{"formula": "tetragonal ordered GeAs0.25P0.75", "sg": "I4mm", "xc": "GGA-PBEsol", "computed bandgap [eV]": 0.00}
{"formula": "rhombohedral ordered In0.25Ga0.25Al0.5N", "sg": "R-3m", "case": "-1% biaxial strain in the (0001) plane", "xc": "WC", "computed bandgap [eV]": 2.09}
{"formula": "monoclinic ordered Mg0.8Zn0.2S0.4Te0.4Se0.2", "sg": "Cm", "xc": "GGA-PBEsol", "computed bandgap [eV]": 1.84}
{"formula": "monoclinic Sb2Ge2O7", "sg": "C2/m", "case": "at 12 GPa", "xc": "LDA", "computed bandgap [eV]": 1.54}
{"formula": "trigonal CdNaRbF6", "sg": "P312", "case": "+3% shear strain between [11-20] and [0001]", "xc": "HSE06", "remark": "doubtful: the cell isn't fully relaxed", "computed bandgap [eV]": 0.00}
{"formula": "rhombohedral In3Te4", "sg": "R-3m", "case": "+1.5% uniaxial strain along [1-100], other dimensions held", "xc": "r²SCAN+D3(BJ)-ATM+SOC", "computed bandgap [eV]": 0.00}
{"formula": "Sr5MgS6", "sg": "C2/m", "xc": "M06", "computed bandgap [eV]": 4.38}
{"formula": "monoclinic SbAsV2O8", "sg": "P2", "xc": "B3PW91", "computed bandgap [eV]": 3.77}
{"formula": "orthorhombic Si2Ge3C", "sg": "Imm2", "case": "at 10 GPa", "xc": "r²SCAN", "computed bandgap [eV]": 0.00}
{"formula": "orthorhombic Mg2BaO3", "sg": "Immm", "case": "at 4 GPa", "xc": "WC", "computed bandgap [eV]": 3.15}
{"formula": "Ag2ZnSiS2Se2", "sg": "C2", "xc": "HSE06", "computed bandgap [eV]": 1.84}
{"formula": "orthorhombic PbSnSi2O8", "sg": "Cmmm", "xc": "HSEsol", "computed bandgap [eV]": 2.71}